Q: What does HSE06 hybrid DFT give for Ga adatom on a freestanding 2H-WS2 monolayer?
A: The ground-state charge for electron chemical potential at midgap is 1 e, the upper end of the range of stable charges is 1 e and the q_min (stable charge states) is 0.00 e.

Q: What does dielectric-dependent range-separated hybrid r2SCAN give for a freestanding 2H-phase MoS2 monolayer with one Mo atom replaced by W under 2% in-plane biaxial tension?
A: The ground-state charge for electron chemical potential at midgap is 0.00 e and the only stable charge state is 0.00 e.

Task: estimate the r2SCAN+rVV10 result for B-site silicon with a neighboring hydrogen adatom in a substrate-free single layer of h-BN.
Answer: ground-state charge for electron chemical potential at midgap 0.00 e

Task: estimate the rev-vdW-DF2 result for a freestanding 2H-phase WSe2 monolayer with one W atom replaced by Mo under 4% in-plane biaxial tension.
Answer: ground-state charge for electron chemical potential at midgap 0.00 e